AbC/AbC-stacked PtSSe over PtSe2 (Se, Pt and S planes from the bottom up), sites lettered from the bottom, anions in capitals, strained to a common lattice
functional: r2SCAN+rVV10
remark: not checked against measurements
valence band maximum relative to the vacuum above (at 0.24 of the way from Γ to K): -6.189 eV
share of the valence band maximum on layer 1 from the bottom: 56 %
share of the valence band maximum on layer 2 from the bottom: 44 %
conduction band minimum relative to the vacuum above (at 0.50 of the way from Γ to M): -5.228 eV
share of the conduction band minimum on layer 1 from the bottom: 54 %
share of the conduction band minimum on layer 2 from the bottom: 46 %

amorphous Ga2O3, Ga atom (bonded to 4 O; 3.30 Å from the defect) at interstitial H (charge +1; as a hydroxyl; nearest metals Ga at 2.4 Å, Ga at 2.7 Å, Ga at 3.1 Å, Ga at 3.3 Å and Ga at 3.3 Å)
functional: r2SCAN meta-GGA
remark: not checked against measurements; a learned potential made the glass; without the cell's charged background, about 0.2 eV higher per unit of positive charge; with the core hole its sign may differ
initial-state Ga 1s binding-energy shift (relative to its element's mean in the defect-free film): 0.02 eV
initial-state Ga 1s binding-energy shift (relative to the same atom without the defect): 0.00 eV

m-ZrO2, N dopant on an O site complexed with a N dopant on an O site, charge +2, spin 1, on the O site with 3 Zr at a mean 2.09 Å and the O site with 3 Zr at a mean 2.09 Å, about C1 symmetry, nucleus: Zr with 6 O at 2.08 to 2.26 Å and 1 N at 2.29 Å, 3.04 Å from the atom with the most spin
functional: r2SCAN on HSE06 geometries
remark: the ground state is unsure
quadrupole coupling eQVzz/h of ⁹¹Zr: -31.1 MHz
net spin on the atom (in its Voronoi cell): 0.039 electrons

Ge (space group #227), periodically ordered alloy containing 1 P_Ge per 16 Ge lattice sites, neutral Ge15P cell of symmetry F-43m, in shear on (111) along [11-2], other stresses relaxed
functional: r2SCAN meta-GGA
remark: on a k-mesh that may miss the band edges
calculated band gap (from the highest filled to the lowest empty level, so zero if the guest adds carriers, at 17.5% shear strain): 0.00 eV
calculated band gap (from the highest filled to the lowest empty level, so zero if the guest adds carriers, at 21% shear strain): 0.00 eV
calculated band gap (from the highest filled to the lowest empty level, so zero if the guest adds carriers, at 24.5% shear strain): 0.00 eV
calculated band gap (from the highest filled to the lowest empty level, so zero if the guest adds carriers, at 28% shear strain): 0.00 eV
calculated band gap (from the highest filled to the lowest empty level, so zero if the guest adds carriers, at 31.5% shear strain): 0.00 eV
calculated band gap (from the highest filled to the lowest empty level, so zero if the guest adds carriers, at 35% shear strain): 0.00 eV

amorphous 3:1:1 indium-gallium-zinc oxide, metal with a share of the trapped electrons at interstitial H (charge -1; with two electrons trapped on metals)
functional: HSE06 on r2SCAN geometries
remark: such values missed their lab check, which had only other elements; a learned potential made the glass; most sites may ionize in a larger cell; some sites aren't minima in HSE06; most sites include a lasting rearrangement of the glass; most sites are probably less stable than at charge +1
size of the quadrupole coupling C_Q of ¹¹⁵In (mean over the 9 sites where it's bonded to 5 O): 198 MHz

reaction Ru(CH2CHCH2)2(cod)* → Ru(CH2CHCH2)(CH2CHCH)(cod)* + H* on Ru(0001) precovered with 7.5 O per nm², 1.59 nm² cell, cod: 1,5-cyclooctadiene
functional: optB88-vdW//rev-vdW-DF2
remark: the same calculation in rev-vdW-DF2 missed its lab check on clean surfaces' barriers; any barrier to entering the layer is left out
energy of the transition state relative to the gas-phase reactant: -0.97 eV

α-quartz SiO2(10-10) with 7.6 vicinal silanols per nm², ordered monolayer of the aminosilane C14H16F17NSi (O-H* + R-SiMe2(NMe2) → O-SiMe2R* + HNMe2, R = 1H,1H,2H,2H-perfluorodecyl), 2.55 molecules per nm², 2 per cell
functional: rev-vdW-DF2
remark: this kind of calculation missed its lab check; such changes were mostly too negative
change in work function on coating (the step in the vacuum level, with no band bending): 0.15 eV

dissociation of adsorbed SiH2Cl2 into adsorbed SiHCl2 and adsorbed H on Ni-terminated δ-Ni2Si(100), axes ordered b < a < c, at a CO precoverage of 5.7 nm⁻², 1.05 nm² cell
functional: r2SCAN+rVV10//rev-vdW-DF2
remark: not checked against measurements; the layer rearranges into a higher form than its reference, and a lower one may exist; an adsorbed state may be short-lived
reaction energy (each species adsorbed separately): -0.04 eV

zincblende AlAs, W dopant on an Al site, charge +1, 2 unpaired electrons
functional: HSE06 (partly with r2SCAN force constants) + T-matrix
remark: not checked against measurements; the defect's scattering is probably a little low; a charged defect's resonance can depend on the cell's size; leaves out scattering by the defect's spin or reorientation
lowest resonant phonon-scattering frequency (sharp or broad, from the scattering phase shifts): 2.0 THz

gaseous B(OH2), name: aquaboron
functional: G0W0@ωB97X-D3(BJ)//ωB97X-D3(BJ)
remark: not checked against measurements
binding energy of occupied level 7 (counted from the highest, with levels of like energy grouped): 34.8 eV

GaAlAs2 (P-4m2) with Si on 3.12% of the As sites (6.8×10²⁰ cm⁻³), ordered alloy, periodic array of neutral dopants, at the undoped r2SCAN lattice, no spin-orbit coupling
functional: LAK on r2SCAN geometries
remark: the same calculation in HSE06 missed its lab check
calculated change in the band gap (undoped host with as many holes in jellium): 0.009 eV
rise of the absorption edge (undoped host with as many holes in jellium): 0.226 eV
optical effective mass (undoped host with as many holes in jellium): 0.500 m_e
unscreened plasma energy (undoped host with as many holes in jellium): 1.37 eV

non-crystalline In-Zn oxide of metal composition In:Zn = 5:1, O atom (bonded to 2 In and 2 Zn; 3.15 Å from the defect) at interstitial H (charge +1; as a hydroxyl; nearest metals Zn at 2.4 Å, In at 2.6 Å, Zn at 2.7 Å, In at 2.7 Å and In at 2.8 Å)
functional: r2SCAN meta-GGA
remark: such values missed their lab check; a learned potential made the glass; the sign means little, as η is near 1
quadrupole coupling C_Q of ¹⁷O: 2.56 MHz
field-gradient asymmetry η: 0.92

TaF5* + Al* → TaF4* + AlF* on Al-terminated Al3Ta(110) with an Al precoverage of 17.2 per nm², 1.4 nm² cell
functional: rev-vdW-DF2
remark: this method missed its lab check on clean surfaces' barriers; the barrier may be too low, as DFT didn't follow the whole path; a lower minimum lies just before the saddle; DFT didn't follow the whole path
activation barrier from the separately adsorbed reactants: 0.34 eV

C (space group Fd-3m), Fe on C's site, charge +1, spin 1/2, about D2d symmetry, nucleus: C with 4 C at 1.53 to 1.54 Å, 3.91 Å from the atom with the most spin, mean of 8 alike
functional: r2SCAN on HSE06 geometries
net spin on the atom (in its Voronoi cell): -0.003 electrons

Al8SbAs7 (space group #216), Ti interstitial, an ordered alloy
functional: r2SCAN with HSE06 band edges
remark: a lower state may be missing; less sure for a partly filled d or f shell
transition level above valence band (+2/+1): 0.56 eV
transition level below conduction band (+2/+1): 1.09 eV

AlN(10-10), with one F on each top Al and one H on each top N, N atom (bonded to 2 C and Hf, and to Al of the surface) of intact adsorbed Hf(NMe2)4, coverage 1.08 per nm²
functional: r2SCAN on r2SCAN+rVV10 geometries
Bader charge of N (ground state): -1.36 e
Bader charge of N (with the core hole, counting its charge): -1.25 e
adsorbate's gain of Bader electrons with the core hole (which overstates the charge transfer): 0.14

non-crystalline Ga-Zn oxide of metal composition Ga:Zn = 1:2, O atom (bonded to 2 Ga and 1 Zn; 2.61 Å from the defect) at interstitial H (charge -1; as H on metal; nearest metals Zn at 1.7 Å, Ga at 1.8 Å, Ga at 2.7 Å, Zn at 2.8 Å and Zn at 3.0 Å)
functional: LAK on r2SCAN geometries
remark: such values missed their lab check; a learned potential made the glass; usually not the lowest form at this charge; includes a lasting rearrangement of the glass
quadrupole coupling C_Q of ¹⁷O: 5.48 MHz

aqueous oxidation of the SiH2-Si back bond at an edge site of an H-capped Si10 cluster modelling silicon (100), by peracetic acid with HF, 3 further explicit waters, etchant at 1 mol/L, its parts already together, multistep oxidation
functional: ωB97M-V/SMD//B3LYP-D4
remark: this method missed its lab check
gas-phase electronic part of the Gibbs energy barrier at 25 °C: 84.6 kJ/mol
continuum solvation part of the Gibbs energy barrier at 25 °C: -21.0 kJ/mol
zero-point part of the Gibbs energy barrier at 25 °C: 1.7 kJ/mol
thermal enthalpy part of the Gibbs energy barrier at 25 °C: 2.0 kJ/mol
entropic (-TΔS) part of the Gibbs energy barrier at 25 °C: 53.5 kJ/mol

RhSi (space group #62), V_Rh–S complex
functional: r2SCAN meta-GGA
remark: not checked against measurements
log10 of the vacancies per host atom needed to trap half of the S (100 °C): -46.2
log10 of the vacancies per host atom needed to trap half of the S (400 °C): -26.0
log10 of the vacancies per host atom needed to trap half of the S (800 °C): -16.6

the reaction AlH(CH3)2* → Al(CH3)2* + H* on Al/Co-terminated CoAl(110) precovered with 3.3 CH2CHCH2 per nm², 0.91 nm² cell
functional: RPBE//rev-vdW-DF2
remark: this method puts whole depositions too far uphill
reaction energy (each species adsorbed separately): -0.39 eV

acid ionization [Ta(C3H2O4)(C3H3O4)(OH)2(H2O)](aq) ⇌ H⁺(aq) + [Ta(C3H2O4)(C3H3O4)(OH)3]⁻(aq), ligand, in any protonation state: malonate
functional: r2SCAN-D4/SMD//B3LYP-D4 with 12 explicit outer waters
remark: the same calculation in ωB97M-V/SMD missed its lab check; the method's mean absolute error on like measurements is 2.6 log units
pKa at 25 °C: -1.9

clean MgO(100), ordered monolayer of the alcohol C12H26O (R-OH → RO* + H*, R = dodecyl, H* on a surface anion)
functional: rev-vdW-DF2
remark: not checked against measurements; a small difference, which magnifies errors; at one density or more, protons moved, so the layer isn't quite the equation's product
reaction energy per added molecule (on going from 3.25 to 3.79 per nm², negative if favourable): -1.6 eV
reaction energy per added molecule (on going from 3.79 to 4.55 per nm², negative if favourable): -2.3 eV

reaction of adsorbed Ni(tmeda)Cl2 with adsorbed AlI3 to give adsorbed Ni(tmeda)Cl and adsorbed AlClI3 on Al-terminated Ni2Al3(10-11), tmeda: tetramethylethylenediamine
functional: rev-vdW-DF2
remark: further bonds break past the saddle
Ni-Cl distance in the transition state (breaking bond): 3.10 Å
Cl-Al distance in the transition state (forming bond): 2.83 Å
magnitude of the transition state's imaginary frequency (rigid slab): 69 cm-1
net Bader charge on the adsorbate in the transition state: -4.00 e
zero-point correction to the forward barrier: -0.01 eV

first transition state in the aqueous cleavage of the Si-N bond of SiF3-N(SiH3)2 (a cluster model of silicon nitride) by water, no further explicit waters, etchant at 1 mol/L, associative path; at this point: Si-O forms
functional: B3LYP-D4/C-PCM
Si-N distance (bond to the leaving group): 1.691 Å
magnitude of the imaginary frequency: 96 cm-1
Si-O distance (forming bond): 2.320 Å
angle between the forming bond and the bond to the leaving group: 84 degrees

non-crystalline In-Zn oxide of metal composition In:Zn = 1:5, Zn atom (bonded to 4 O at 1.93 to 2.05 Å), defect-free, quenched sample 3
functional: r2SCAN with semicore states
remark: such values missed their lab check; a learned potential made the glass
quadrupole coupling C_Q of ⁶⁷Zn: -27.3 MHz

bond cleavage in CH3OH* yielding CH3O* and H* on the (211) facet of Rh after preadsorption of 1.7 C5H4Et per nm², 1.78 nm² cell
functional: harmonic transition-state theory on RPBE//rev-vdW-DF2
log10 of the forward rate constant in s⁻¹ (200 °C): 7.1
log10 of the forward rate constant in s⁻¹ (300 °C): 8.1
log10 of the forward rate constant in s⁻¹ (400 °C): 8.8
log10 of the backward rate constant in s⁻¹ (300 °C, per site at unit coverages): 4.2

anatase TiO2 with 1 Sc for Ti and 1 Cl for O in 16 formula units, lowest arrangement found, stress-free, space group Pm, the ideal anatase cell's axes a ≤ b
functional: PBEsol on r2SCAN+rVV10 geometries
remark: not checked against measurements
mean Born effective charge of Ti along a: 6.31 e
mean Born effective charge of Ti along b: 6.15 e
mean Born effective charge of Ti along c: 5.63 e
mean Born effective charge of Sc along a: 4.87 e
mean Born effective charge of Sc along b: 4.01 e
mean Born effective charge of Sc along c: 4.24 e

layered hexagonal Al0.75Sc0.25N kept flat, O substituting on 6.25% of the anion sites, with vacancies on 2.08% of the cation sites compensating, clamped to the wurtzite phase's (0001) plane at -3% biaxial strain, one quasi-random Al35Sc12N45O3 cell
functional: r2SCAN meta-GGA
remark: not checked against measurements
lattice constant a: 3.128 Å
lattice constant c: 4.712 Å

the reaction CH3N(C)CHCH(O)N(CH3)CH3* → CH3N(C)CHCH(O)N(CH2)CH3* + H* on Co(0001)
functional: r2SCAN+rVV10//rev-vdW-DF2
remark: the same calculation in rev-vdW-DF2 missed its lab check; its magnetic state may differ from rev-vdW-DF2's
activation barrier from the adsorbed reactant: 1.13 eV

intermediate in the aqueous cleavage of the Si-Si bond of Si(OH)3-SiH2PH2 (a cluster model of phosphorus-doped silicon) by F⁻, 3 further explicit waters, etchant at 1 mol/L, associative path; at this point: adduct
functional: ωB97M-V/SMD//B3LYP-D4
Si-Si Wiberg bond order (bond to the leaving group): 0.85
intrinsic atomic orbital charge on the central Si: 1.57 e
intrinsic atomic orbital charge on the leaving Si: 0.25 e
Si-F Wiberg bond order (new bond): 0.43

Ge(001)-(2×1)-H surface, reaction Ga(CH3)3(g) + H* → Ga(CH3)2* + CH4(g) (exchange with a surface group; the two bonds swap partners) at a surface Sn atom next to Ge, 2.56 nm² cell
functional: HSE06-D3(BJ)//r2SCAN+rVV10
remark: not checked against measurements
activation barrier (from the adsorbed state): 0.82 eV
transition-state energy (relative to the separated reactants): 0.16 eV
reverse barrier (from the adsorbed products): 1.71 eV
overall barrier (largest rise from any state to a later one, desorption included): 0.82 eV

Si0.5Ge0.5(100)-(2×1), with one F on each dimer atom, etch step (*Ge)2(*SiF)GeF + HF(g) → (*Ge)2GeF2 + *SiHF (HF breaking the Ge-Si dimer bond), 1.22 nm² cell
functional: ωB97M-V//r2SCAN+rVV10
remark: r2SCAN+rVV10 missed its lab check on barriers; one random arrangement of the alloy
activation barrier (from the adsorbed state): 1.85 eV